Simulation summary

Crystal	Space group	Method	Result
Ba2TlInSb2	Cm	DFT (PBEsol)	density 6.309 g/cm³; mean distance to the nearest neighbour 3.144 Å; lattice constant a 23.90 Å; lattice constant b 4.766 Å; lattice constant c 8.246 Å; β of the conventional cell 110.2 °
In2PbI3Cl3	P1	DFT (PBEsol)	density 4.920 g/cm³; mean distance to the nearest neighbour 2.753 Å; lattice constant a 7.125 Å; lattice constant b 7.402 Å; lattice constant c 7.695 Å; mean distance from I to its nearest neighbour 2.896 Å
orthorhombic Al2 Ba1 Ge1 In1	Imm2	r2SCAN meta-GGA	density 5.034 g/cm³; mean distance to the nearest neighbour 2.858 Å; lattice constant a 4.801 Å; lattice constant b 4.837 Å; lattice constant c 10.76 Å; mean distance from the Al site to its first shell of neighbours 2.755 Å
triclinic Ca1 H1 N2 Sr1	P-1	r2SCAN meta-GGA	density 3.210 g/cm³; mean distance to the nearest neighbour 1.934 Å; lattice constant a 4.143 Å; lattice constant b 6.367 Å; lattice constant c 6.579 Å; mean distance from Sr to its 7 nearest neighbours 2.582 Å
orthorhombic Ge1 Ni1	Pmmn	r2SCAN meta-GGA	density 8.426 g/cm³; mean distance to the nearest neighbour 2.452 Å; lattice constant a 2.810 Å; lattice constant b 4.562 Å; lattice constant c 4.039 Å; mean distance from the Ge site to its 12 nearest neighbours 2.659 Å
Pb2SiGe5	Cm	r2SCAN meta-GGA	density 6.281 g/cm³; mean distance to the nearest neighbour 2.513 Å; lattice constant a 14.02 Å; lattice constant b 4.208 Å; lattice constant c 7.319 Å; β of the conventional cell 99.45 °
monoclinic Al2 Ga1 In2 P3 Sb2	Cm	HSE06 hybrid DFT	density 4.472 g/cm³; mean distance to the nearest neighbour 2.470 Å; lattice constant a 21.74 Å; lattice constant b 4.156 Å; lattice constant c 5.884 Å; β of the conventional cell 105.5 °
SmLa2O4Br	P4/mmm	DFT (PBEsol)	density 6.359 g/cm³; mean distance to the nearest neighbour 2.451 Å; lattice constant a 4.009 Å; lattice constant c 9.295 Å; mean distance from the La site to its 4 nearest neighbours 2.263 Å
trigonal As1 Mg2 P1 Sr1	P3m1	r2SCAN meta-GGA	density 3.340 g/cm³; mean distance to the nearest neighbour 2.736 Å; lattice constant a 4.352 Å; lattice constant c 7.338 Å; mean distance from the Sr site to its 6 nearest neighbours 3.176 Å
tetragonal Co1 Pt8	I4/mmm	r2SCAN meta-GGA	density 20.00 g/cm³; mean distance to the nearest neighbour 2.717 Å; lattice constant a 8.304 Å; lattice constant c 3.900 Å; mean distance from the Pt site to its 12 nearest neighbours 2.769 Å
tetragonal Ga1 In1 Li2 Te4	I-4	HSE06 hybrid DFT	density 4.661 g/cm³; mean distance to the nearest neighbour 2.686 Å; lattice constant a 6.416 Å; lattice constant c 12.27 Å; mean distance from Li to its 4 nearest neighbours 2.762 Å
triclinic Li3 Mg1 Pt4 Sc4	P-1	r2SCAN meta-GGA	density 7.986 g/cm³; mean distance to the nearest neighbour 2.669 Å; lattice constant a 5.129 Å; lattice constant b 6.767 Å; lattice constant c 6.770 Å; mean distance from Mg to its 12 nearest neighbours 2.913 Å